Compound  Case  Method  Remark  Result
gas-phase reaction Al(CH3CH(CH3)O)Cl2 → AlHCl2 + CH3C(CH3)O  -  transition-state theory on ωB97M-V//PBE0-D3(BJ) with Lindemann falloff  this method missed its lab check on main-group rates; the saddle lies below the separated products  log10 k (s⁻¹) at 300 °C in 100 Pa N₂ 2.0
copper solute at the Σ9 (114)[11̄0] coincidence-site-lattice symmetric tilt boundary in bcc molybdenum  most energetically favourable interstice, solute density of one atom per 0.84 nm²  DFT-r2SCAN  this method missed its lab check  E_seg vs. substitutional solute in bulk Mo (E_seg < 0: segregation favored) -0.34 eV